crystal  space group  functional  onset of direct absorption at 1 per μm [eV]  theoretical onset above band gap [eV]  onset of direct absorption at 10 per μm [eV]  direct absorption at 589 nm [per μm]  efficiency of an ideal solar cell 0.5 μm thick by direct absorption [%]
Li2MnPoO6  Pnn2, #34  r2SCAN shifted to the HSE06 gap  2.90  0.15  3.12  0.00  5.5